Within TASK, an O vacancy near the SiO2/Si(001) interface (model 3) (5.6 Å from interface 1 in a-SiO2, coordinated by 2 Si) (remark: one site in one model; one charge is only metastable; the same calculation in HSE06 missed its lab check) is found to have an E_t − E_v (+2/0), Si of -1.61 eV.